Computed values

crystal & functional & remark & partial charge on the product's molybdenum atom (Hirshfeld scheme) [e] & partial charge on the product's silicon atom (Hirshfeld scheme) [e] \\
\hline
homogeneous gas reaction MoO$_{2}$Br$_{2}$ + SiHCl → MoO$_{2}$(SiHBrCl)Br (bond insertion) & ωB97X-D3(BJ) & a species has a lower, rearranged form & 0.74 & 0.20 \\